First-principles data

crystal & space group & theory & result & experimental value \\
\hline
aluminum trifluoride & Pnma & DFT (r2SCAN) & mass density 3.52 g/cm³; energy relative to competing phases 273 meV per atom; atomization energy per atom 5.15 eV/atom & AlF3 (R-3c): cohesive energy = 5.35 eV per atom (heats of formation); AlF3 (trigonal, R-3c): density = 3.1 g/cm³ \\
CaFeMoSb2P6O24 & P1 & r2SCAN+U & mass density 3.63 g/cm³; energy relative to competing phases 50 meV per atom & - \\
WTa6N7 & P-6 & DFT (r2SCAN) & mass density 15.20 g/cm³; energy relative to competing phases 58 meV per atom; atomization energy per atom 7.55 eV/atom; total DOS at the Fermi energy 0.12 per eV per atom & - \\
GaPt2GeSe8 & C2/m & r2SCAN+D4 & mass density 6.90 g/cm³; energy relative to competing phases 95 meV per atom; total DOS at the Fermi energy 0.29 per eV per atom & - \\
GeSbBr & P-3m1 & r2SCAN+D4 & mass density 4.64 g/cm³; energy relative to competing phases 113 meV per atom & - \\
Hf3Ba8Sb4O24 & Cmmm & DFT (r2SCAN) & mass density 7.32 g/cm³; energy relative to competing phases 15 meV per atom; atomization energy per atom 5.77 eV/atom & - \\
MgAg6Al2 & Immm & DFT (r2SCAN) & mass density 8.00 g/cm³; energy relative to competing phases 21 meV per atom; atomization energy per atom 2.99 eV/atom; total DOS at the Fermi energy 0.23 per eV per atom & - \\
dinickel phosphide & P-62m & DFT (r2SCAN) & mass density 7.54 g/cm³; energy relative to competing phases 33 meV per atom; atomization energy per atom 4.72 eV/atom; total DOS at the Fermi energy 0.64 per eV per atom & density = 7.33 g/cm³ (hexagonal, theoretical density) \\